First-principles data

- barite-type PbSO4: DFT (r2SCAN) E_f -1.59 eV/atom; vs lab value: formation enthalpy = -219.5 kcal/mol, or -1.5864 eV/atom (single crystal, 298 K)
- transjordanite (Ni2P): r²SCANh E_f -0.52 eV/atom; vs lab value: formation enthalpy = -44 kcal/mol (298 K)